Computed values

compound; space group; case; functional; remark; result
Sr2FeO3F; P4/nmm; (100) surface, ending in Sr2FeO3F over Sr2FeO3F, from the bulk band edges; HSE06; -; electron affinity 0.79 eV
tetragonal PbTiO3; P4mm; O migration by the vacancy mechanism, charge: -2, path: the easiest that leads in all three directions; r2SCAN on a learned potential's paths; -; migration barrier in all three directions 1.42 eV
Heusler Ag2InLa (111) surface; -; outermost layer half a plane of Ag, subsurface La and, on the other side, outermost layer half a plane of Ag, subsurface In; r2SCAN; -; "mean surface energy 1.03 J/m²; mean tensile surface stress averaged over directions 1.6 N/m"
As2Ba2O2Zn3 (101) surface; I4/mmm; outermost layer ZnO, subsurface As, from the bulk band edges; r2SCAN; -; electron affinity 3.74 eV
HfSe4Ta; P2/m; -; r2SCAN+rVV10; -; "layer thickness between outermost nuclei 3.22 Å; layer strain when freed 0.0 %; layer spacing in the crystal 6.39 Å; shortest contact between layers 3.78 Å"
m-HfO2; -; sulfur atom occupying an oxygen lattice site adjacent to an yttrium atom occupying a hafnium lattice site (S(O)–Y(Hf)); r2SCAN; "the host may rearrange around S_O–Y_Hf(+5); S_O–Y_Hf(+5) may not be converged; a level of S_O–Y_Hf may be missing"; metastable transition level above valence band (+5/+4) 1.08 eV
MgZnSe2; P3m1; interstitial Se, in the growth that favours it most; r2SCAN+rVV10 with HSE06 band edges; -; "formation energy with Fermi level at valence band top (charge +2) 0.67 eV; formation energy with Fermi level at valence band top (charge +1) 0.91 eV; formation energy with Fermi level at valence band top (charge 0) 1.46 eV; formation energy with Fermi level at valence band top (charge -2) 6.66 eV"
Al4C5Zr2; R-3m; neutral aluminum vacancy (V(Al)), Al-rich chemical potential, lattice site 6c, frac. coords. [0, 0, 0.09]; r2SCAN; -; "unrelaxed formation energy 6.73 eV; change of net moment 0.0 μB"
Hf4NbC5; R-3m; (0001) surface, ending in half a plane of Nb over C; r2SCAN; -; work function 3.03 eV
O6TaV2; Amm2; -; r2SCAN+U; -; volume 10.7 Å³/atom
Au2EuSi2 (103) surface; I4/mmm; outermost layer Au, subsurface Si; r2SCAN; -; moment within spheres of topmost atoms (Eu) 6.79 μB
Mn3Nb6O11; P-3m1; -; r2SCAN+U; -; "nearest neighbours (Mn–O) 2.04 Å; nearest neighbours (Nb–O) 2.08 Å"
cubic inverse perovskite Ca3GeO; -; arsenic atom occupying a germanium lattice site (As(Ge)); HSE06; -; "transition level above valence band (+1/0) 0.49 eV; transition level below conduction band (+1/0) 0.00 eV"
α-SrSiO3; C2/c; (11-1) surface, ending in half a plane of O over SiO, half a plane of O and Sr, from the bulk band edges; HSE06; -; electron affinity 1.50 eV
bixbyite In2O3; Ia-3; molybdenum atom occupying an indium lattice site adjacent to a zirconium atom occupying an indium lattice site (Mo(In)–Zr(In)); HSE06; shallow levels aren't counted; "highest stable charge 4 e; lowest stable charge 2 e"
AsBa2Li2Sb; P-6m2; carbon atom occupying an antimony lattice site (C(Sb)), at the allowed chemical potentials that minimize its formation energy; r2SCAN+rVV10 with HSE06 band edges; -; formation energy with Fermi level in mid gap 2.75 eV
C8H6Br2Cl2CuN4 (100) surface; P2_1/c; outermost layer Br, subsurface Cl, from the bulk band edges; HSE06; -; electron affinity 4.47 eV
F7KSc2; Cmmm; barium atom occupying a potassium lattice site (Ba(K)), at the allowed chemical potentials that minimize its formation energy; r2SCAN with HSE06 band edges; "further charges may be stable; Its formation energy is below zero at every Fermi level, so either the crystal takes up this defect in bulk, or a competing phase that would limit it isn't listed"; formation energy with Fermi level in mid gap -2.99 eV
Hf3O8Sr2; C2/m; strontium self-interstitial (Sr(i)); HSE06; further charges may be stable; "transition level above valence band (+2/+1) 5.30 eV; transition level below conduction band (+2/+1) 0.65 eV"
ordered Hf0.5Ti0.5N (001) surface; P4/mmm; outermost layer TiN, subsurface HfN; r2SCAN; -; work function 2.84 eV
Co3Ga (100) surface; Fm-3m; outermost layer CoGa, subsurface 2 Co; r2SCAN; -; work function 4.16 eV
O5SiSrTi; C2/c; hydrogen interstitial defect (H(i)), at the allowed chemical potentials that minimize its formation energy; r2SCAN with HSE06 band edges; further charges may be stable; formation energy with Fermi level in mid gap -0.17 eV
NaP15; P-1; phosphorus vacancy (V(P)), on the 2i (0.11, 0.91, 0.35) site; HSE06; further charges may be stable; "transition level above valence band (+1/0) 1.46 eV; transition level below conduction band (+1/0) 0.58 eV; transition level above valence band (0/-1) 1.55 eV; transition level below conduction band (0/-1) 0.49 eV"
MgCdSi2P4; I-4; Cd on Mg's site, in the growth that favours it most; r2SCAN with HSE06 band edges; -; formation energy with Fermi level in mid gap 0.04 eV